DFT results

Formula & Symmetry & Method & Heat of formation [eV atom⁻¹] \\
\hline
Ni$_3$V$_2$S$_8$ & Pbam & r2SCAN meta-GGA & -0.8 \\
Ag$_2$MoCl$_6$ & P$\bar{1}$ & r²SCAN+U+rVV10 & -0.9 \\
Rb₂UCl₆ (rubidium hexachlorouranate(IV)) & No. 12 & r²SCAN+U & -2.2 \\
K3Ba2RuO6 & C2/m & r2SCAN meta-GGA & -1.9 \\
Y$_2$NiZnSi$_2$ & Pmm2 & r2SCAN meta-GGA & -0.8 \\
Zn4Al3 & P-1 & r2SCAN meta-GGA & 0.0 \\
La$_6$AgGa$_5$ & Immm & r2SCAN meta-GGA & -0.6 \\
Ca$_6$N$_3$HCl$_2$ & P$\bar{3}$m1 & r2SCAN meta-GGA & -1.5 \\
Hf$_8$RhPd$_3$ & P4/mmm & r2SCAN meta-GGA & -0.5 \\
V2NiPt3 & Cmmm & r2SCAN meta-GGA & -0.5 \\
PdSnTe$_3$ & C2/m & r²SCAN+rVV10 & -0.2 \\
BaAu2SnBi & P21/m & r²SCAN+rVV10 & -0.6 \\
SrPtO$_3$ & Pnma & r2SCAN meta-GGA & -1.7 \\
thallium cerium chloride (Tl₃CeCl₇) & Cm & r²SCAN+rVV10 & -1.7 \\
Ag$_3$Au$_2$Sn & Fddd & r2SCAN meta-GGA & 0.0 \\
LaTa$_2$Ru$_3$ & P4/mmm & r2SCAN meta-GGA & -0.4 \\
Cs2TlSbO4 & I-4 & r²SCAN+rVV10 & -1.5 \\
Y2Sb & P4/nmm & r²SCAN+rVV10 & -1.0 \\
Ti$_3$Ga$_2$ & P4/mbm & r2SCAN meta-GGA & -0.5 \\
Nb$_3$V$_8$Mo & P3m1 & r2SCAN meta-GGA & -0.1 \\
Sr$_3$Ag$_4$Sn$_7$ & C2/m & r2SCAN meta-GGA & -0.4 \\
AuSeO$_4$ & P$\bar{1}$ & r²SCAN+rVV10 & -0.4 \\
Ca$_5$In$_2$Si$_2$ & Cmce & r2SCAN meta-GGA & -0.5 \\
Pd$_4$Ag$_2$Au$_3$ & C2/m & r2SCAN meta-GGA & -0.1 \\